Formula & Space group & Case & Functional & Remark & Result \\
\hline
amorphous TiO₂ with one added Y atom & - & total charge +3, EF halfway between the band edges, sample mean over cells with the metal at each cell's lowest-energy site & r²SCAN & not checked against measurements; a learned potential made the glass; the glass settled further in some cells & E_sol vs. bulk Y -9.49 eV; solution energy relative to a free yttrium atom -13.60 eV \\
hexagonal Ta₂AlC & P6₃/mmc, No. 194 & bound F–vacancy pair, with the vacancy on the Ta site,, 3 Al and 1 Ta around F, counting Ta vacancy formation relative to pure Ta, F supplied by HF with loss of H₂ & RPBE on rescaled r²SCAN geometries & not checked against measurements & heat of solution without zero-point correction 3.12 eV; energy of dissolution (r2SCAN ZPVE included) 3.06 eV \\
Ni2Si & Pnma & Mg on Si's site & optB86b-vdW on r²SCAN geometries & not checked against measurements & solution energy of Mg relative to bulk Mg and bulk Si 1.00 eV \\
amorphous-phase TiSi₂O₆ & - & one Ne atom, most stable site in a single supercell, center 2.91 Å from the nearest unperturbed host atom, shortest guest–host distance d(Ne–O) = 3.11 Å & r²SCAN on r²SCAN+rVV10 geometries & not checked against measurements; a learned potential made the glass; bonds of the glass change; counted from a lower form of the glass & E_sol (vs. free gas, < 0 if bound) -0.08 eV \\
cubic V (vanadium) & Im3̄m, No. 229 & F in an interstitial position, ground-state site, F–V coordination number 6, fluorine uptake from HF with H₂ evolution & r²SCAN & not checked against measurements; run without spin, though r2SCAN would give the crystal moments & heat of solution without zero-point correction 0.32 eV; solution energy E_sol including zero-point energy 0.27 eV \\
hexagonal TaSi₂ (tantalum disilicide) & P6₂22, No. 180 & bound N–vacancy pair, with the vacancy on the Si site,, N with 1 Si and 2 Ta neighbors, incl. Si vacancy formation, μ_N from NH₃ with H₂ as product, μ_Si from pure Si & RPBE on rescaled r²SCAN geometries & not checked against measurements & heat of solution without zero-point correction 3.61 eV; energy of dissolution (r2SCAN ZPVE included) 3.20 eV \\
amorphous-phase GeO₂ & - & one triplet O2 molecule, site of lowest insertion energy in one supercell, nearest atom of the unperturbed glass 2.96 Å from its center, tightest contact O–O 2.95 Å & rev-vdW-DF2 on r²SCAN+rVV10 geometries & not checked against measurements; a learned potential made the glass; the search can miss sites where the gas takes an electron or reacts & E_sol (vs. free gas, < 0 if bound) -0.21 eV \\
additional Ag atom in phosphosilicate glass (PSG) containing one P atom for every eight Si atoms & - & total charge +1, EF halfway between the band edges, sample mean over cells with the metal at each cell's lowest-energy site & DD-PBE0 on r²SCAN geometries & not checked against measurements; the glass is a bond-switching model & solution energy relative to a free silver atom -1.97 eV \\